DFT results

Compound  Case  Method  Remark  Binding energy E_b of the chlorine 2p3/2 level with respect to the vacuum level of the surface without adsorbates (calibrated to one measured line) [eV]
hydroxylated m-HfO2(-111) with terminal and bridging OH coverages of 2.3 and 2.3 nm⁻²  Cl atom (bonded to Si; accepting an H bond from O) of intact adsorbed Si(nPr)Cl3, surface coverage 0.76 nm⁻²  r2SCAN ΔSCF on r2SCAN+rVV10 geometries  its lab check passed, but had no case like this; at best metastable, as a reacted form is lower  204.04
pristine AlN(10-10)  Cl atom (bonded to Al of the surface) of reacted SiMe3Cl (split into C3H9Si (on Al and N) and Cl (on Al)), surface coverage 1.08 nm⁻²  r2SCAN ΔSCF on r2SCAN+rVV10 geometries  its lab check passed, but had no case like this; other products may be lower  203.49